## MgZnO2 (P4/mmm), -1.5% uniaxial strain along [110]
PET-OMat-S (machine-learned potential) results
strain energy E_s: 1.194 meV atom⁻¹
uniaxial stress (tension positive): -2.606 GPa

## WSSe, 2D form, biaxially strained in plane by +1.2%
WC results
strain energy E_s: 4.198 meV atom⁻¹
mean in-plane 2D stress (positive = tensile): 1.917 N/m